1T-zirconium disulfide by HSEsol => a-axis lattice constant 3.643 Å, c 5.997 Å; vs experimental value: a = 3.66, c = 5.85 Å (C6 (CdI2 type), 298 K)